formula	symmetry	case	functional	result
CrNbSe4S	P21/m	-	r2SCAN+rVV10	mean on-site force constant Φii of Cr 153 N/m; mean on-site force constant Φii of Nb 259 N/m; mean on-site force constant Φii of Se 126 N/m; mean on-site force constant Φii of S 168 N/m
Gd3ScO6	R-3	for T = 300 K	r²SCAN	median phonon MFP for thermal transport 130 nm; median speed of heat-carrying phonons 2.9 km s⁻¹; median τph (heat carriers) 39 ps
YAl3N4	Cm	nitrogen 1s core state	HSE	core-level-to-VBM binding energy difference 393.86 eV
Li2Ba2US5	C2/m	for T = 600 K	r²SCAN	lattice thermal conductivity along the a axis within a single 100 nm grain 0.86 W/m-K; b-axis κph within one 100 nm crystallite 1.6 W/m-K; lattice thermal conductivity κL of an individual 100 nm crystallite along the c axis 0.66 W/m-K